Calculated properties

Within DFT-PBEsol, the band of the bend of SiH bonded to two Ge (mixed with the bend of H bonded to two Si; the lower in wavenumber of 2 such; one mode per cell) at the reacting site after the step H* + H* → H2(g) (with both atoms from the first of two neighbouring top atoms that aren't dimerised (SiH-H and SiH-H); each site atom also has an outer H) on H-covered Ge(001)-2×1, with its top layer of Si (A_cell = 2.6 nm²) (remark: not checked against measurements; the product may have lower forms; rough, from few k-points) is found to have an infrared intensity (per cell, summed over both in-plane directions) of 160 km/mol.